Ta5Rh in C2/m / DFT (r2SCAN) / bulk modulus: 223 GPa
hexagonal niobium aluminum carbide Nb₃AlC₂ in P6₃/mmc, As in dilute solid solution / DFT (r2SCAN) / E_sol(As): -0.08 eV / As solution enthalpy at saturation: 1.09 eV / change in supercell volume due to one As atom: -2.3 Å^3
KScTe2 in R-3m / r2SCAN+rVV10 (remark: no self-trapped carrier was found) / E_ST (hole): 0.00 eV
TbHf15Ti16Al16 in P-3m1 / DFT (r2SCAN) / formation energy per atom: -0.33 eV/atom
Pt7InSi2 in I4/mmm, (001) surface / DFT (r2SCAN) / molecular H₂S adsorption energy (DFT, r2SCAN): -0.93 eV
tetragonal cadmium zinc platinum telluride Cd₁₁Zn₄PtTe₁₆ in I-42m / r2SCAN+rVV10 / density ρ: 6.02 g/cm³ / E_hull (compound itself excluded from the hull): 64 meV/atom / energy of cohesion: 2.56 eV/atom
NiRh3 in I4/mmm, (213) surface / DFT (r2SCAN) / workfunction: 4.75 eV
Ga2TeS2 in I41md / derived from HSE06, and from the study of doping limits (r2SCAN+rVV10, against HSE06's band edges) / energy difference between the n-type and p-type doping limits: 2.52 eV
rhombohedral Sc-Mg-Cu compound Sc₃MgCu₄ in R-3m / DFT (r2SCAN) / V/N: 16.5 Å^3/atom
trigonal zirconium niobium carbide ZrNb₂C₃ in P-3m1 / DFT (r2SCAN) / V/N: 11.8 Å^3/atom
HfTiAl6 in P4/mmm / DFT (r2SCAN) / charge-current spin polarization P_j (majority spin positive): 0.00 % / smallest principal plasma frequency: 4.02 eV / largest principal value of the plasma frequency tensor: 4.66 eV / ρ_0λ: 15.6 10⁻¹⁶ Ω m² / ρλ along the best axis: 14.4 10⁻¹⁶ Ω m² / worst-axis ρλ product: 18.6 10⁻¹⁶ Ω m²
monoclinic Fe₃Co₅Ca₂Sr₆O₂₄ in P2 / DFT (r2SCAN) / magnetic moment per atom: 0.62 μB per atom